Computed values

r2SCAN+rVV10 predicts that a shorted KNbO3-based FeCAP (P4mm phase, (001) orientation) with Ag(001) electrodes (17 cation planes thick, ending in NbO2, fcc Ag strained to fit the film, abrupt single-domain model, polarity named as it started, at the interface that the polarization points toward) (remark: not checked against measurements; the film lost most of its polarization as it relaxed) has an areal density of contacts from the film's O to the electrode's Ag of 12.7 per nm², a shortest length of contacts from the film's O to the electrode's Ag of 2.47 Å, a mean length of contacts from the film's O to the electrode's Ag of 2.47 Å, an areal density of contacts from the film's Nb to the electrode's Ag of 25.4 per nm², a shortest length of contacts from the film's Nb to the electrode's Ag of 3.36 Å and a mean length of contacts from the film's Nb to the electrode's Ag of 3.36 Å.